Calculated properties

DFT-PBEsol gives the band of the Si-O stretch of OH bonded to Hf and Si (one mode per cell) at the reacting site after the step O-H* + HfBr4 → O-HfBr3* + HBr on OH-terminated α-cristobalite SiO₂(101) with 4.9 single Si-OH groups per nm² (cell area 1.6 nm²) (remark: not checked against measurements; the product may have lower forms; less sure, as it couples to atoms that were held) an out-of-plane IR intensity per cell of 32 km/mol.